DFT results

BaMgGa4 (P6/mmm) | TPSS | density of states within about 0.4 eV of the Fermi energy 0.465 states/eV per atom
Ge2O3 (No. 148) | GW (G0W0@PBEsol) | computed direct gap E_g,dir 4.951 eV
Sc4CSn2 (I4/mmm), (001) surface, 7.4 Å film | HSE06 (remark: doubtful: it includes the strain energy of another functional's geometry) | specific surface energy 0.7 J/m2
TiRh7 (No. 225), titanium-site magnesium, 1 in 4 | PBEsol (remark: doubtful) | substitution energy 1.4 eV